DFT results

Formula; Symmetry; Functional; Shear modulus [GPa]; Young's modulus [GPa]
orthorhombic Al₈Au₃; No. 65; r²SCAN; 31; 85
WCo7; P-6m2; r²SCAN; 98; 257
monoclinic Sn₄NiLiNa₃O₁₂; No. 10; r²SCAN; 38; 96
LaNiIr; Imma; r²SCAN; 42; 116